{"formula": "Zr₁₂Co₄C₁₁N", "sg": "Pmmm", "xc": "PBEsol", "largest atomic moment [μB]": 1.02, "magnetisation [T]": 0.00, "size of the spin polarisation at Fermi level [%]": 0.00, "lead of parallel spins over the best other order [meV per magnetic atom]": -19}
{"formula": "Ni2Cu3", "sg": "P-3m1", "xc": "r2SCAN", "remark": "the magnetic order is undecided", "largest atomic moment [μB]": 0.39, "magnetisation [T]": 0.00, "size of the spin polarisation at Fermi level [%]": 0.00, "lead of parallel spins over the best other order [meV per magnetic atom]": -2}
{"formula": "MgTiNb₂", "sg": "Ibam", "xc": "r2SCAN", "remark": "the magnetic order is undecided", "largest atomic moment [μB]": 0.46, "magnetisation [T]": 0.00, "size of the spin polarisation at Fermi level [%]": 0.00, "lead of parallel spins over the best other order [meV per magnetic atom]": -2}
{"formula": "TiGeNbTe₄", "sg": "P1", "xc": "r²SCAN+rVV10", "largest atomic moment [μB]": 0.26, "magnetisation [T]": 0.00, "lead of parallel spins over the best other order [meV per magnetic atom]": -8}